Calculated properties

Q: What does HISS give for n-butane (C4H10) (pressure: 2 GPa)?
A: The electron effective mass m* is 1.73 m0.

Q: What does r2SCAN give for Cd4SSe2Te (space group Amm2) (at 8 GPa)?
A: The average volume per atom is 26 Å3/atom.

Task: estimate the r2SCAN+D4 result for C3Cl3N3 (space group C2/c) (pressure: 2 GPa).
Answer: harmonic average of the effective mass of holes over crystal directions 1.504 m0

Q: What does PBEsol give for AsBi4GaIn4 (space group R3m)?
A: The near-Fermi-level density of states (DOS, window half-width ≈ 0.2 eV) is 0.167 states/eV per atom.

Task: estimate the r2SCAN result for MgSiO3 post-perovskite (space group Cmcm) (at 4.5 GPa).
Answer: reflectivity at 589 nm 7.542 %, refractive index at a wavelength of 589 nm 1.757, extinction coefficient at 589 nm 0.000, refractive index at a wavelength of 193 nm 1.968 and extinction coefficient at 193 nm 0.031
When MgSiO3 (clinoenstatite) at ambient pressure is measured, the refractive index is 1.654 (at 589 nm, single listed index).

Q: What does r2SCAN give for Mg2MnO6W (space group P21/c) (spin-polarized, FM)?
A: The average volume per atom is 11 Å3/atom.

Q: What does r2SCAN+D3(BJ) give for BrClFH3Si (space group Pnma) (remark: doubtful)?
A: The harmonic average of the effective mass of holes over crystal directions is 3.525 m0.

Q: What does MACE-MPA-0 (machine-learned potential) give for FeNb2Zn (space group P4/mmm)?
A: The bulk elastic modulus is 172 GPa.

Q: What does PBEsol give for C3Ga6N2 (space group R-3m)?
A: The E_f is 0.2 eV/atom.

Task: estimate the PBEsol result for F6InSb (space group R-3) (remark: doubtful).
Answer: electron effective mass m* 0.62 m0

Task: estimate the PBEsol+DMFT result for Fe4GeP3Sr2 (space group Amm2) (+2.25% shear, axes [100] and [010]).
Answer: calculated electronic band gap 0.0 eV

Task: estimate the evGW0@PBEsol result for BaPb2Te3 (space group P-3m1) (-1% biaxial strain in the (0001) plane).
Answer: calculated minimum direct band gap 1.791 eV and median energy of optical transitions 3.374 eV

Q: What does r2SCAN give for Al12NiPt (space group P-1)?
A: The calculated electronic band gap is 0.0 eV.

Q: What does BLYP give for Al6NiTi (space group C2) (remark: doubtful: it includes the strain energy of another functional's geometry)?
A: The E − E(C2/m order, 50% unlike pairs) is -22.32 meV per atom.

Q: What does SevenNet-l3i5 (machine-learned potential) give for Bi2N2OSTh4 (space group C222) (biaxially strained by +1.5% in the (100) plane)?
A: The energy difference ΔE with respect to the unstrained lattice is 4.697 meV per atom and the mean in-plane stress (negative in compression) is 2.139 GPa.

Q: What does PBEsol give for Al2B6N5P3 (space group P3m1)?
A: The elastic stiffness c44 is 114.2 GPa, the VRH Poisson's ratio is 0.232, the polycrystalline longitudinal elastic wave velocity v_l is 11.16 km/s, the transverse wave speed c_T in a polycrystalline solid is 6.597 km/s and the Debye temperature from elastic wave velocities is 1037 K.

Task: estimate the PBEsol result for Cu9GeHg2 (space group P4/mmm).
Answer: E_f 0.1 eV/atom

Q: What does PBEsol give for O2RbRu (space group C2/c) (pressure: 1.5 GPa)?
A: The maximum local spin moment is 0.645 Bohr magnetons.

Task: estimate the r2SCAN+rVV10 result for NbSe2Te2Zr (space group P-3m1).
Answer: average volume per atom 26 Å3/atom

Q: What does PBEsol give for Fe3LaTa2 (space group P4/mmm) (alternating spin-up and spin-down (100) planes)?
A: The average volume per atom is 16 Å3/atom.

Task: estimate the revM11 result for BrO6RhSr (space group P312).
Answer: calculated minimum direct band gap 7.777 eV

Q: What does HSE06 give for ilmenite-type ZnTiO3 (space group R-3) (+1% biaxial strain in the (0001) plane)?
A: The electron effective mass m* is 2.80 m0.

Q: What does PBEsol give for Au4Ti (space group I4/m) (biaxially strained by -1% in the (001) plane)?
A: The average volume per atom is 16 Å3/atom.

Task: estimate the PBEsol result for Ta12NiRh3 (space group Fm-3).
Answer: E_f -0.3 eV/atom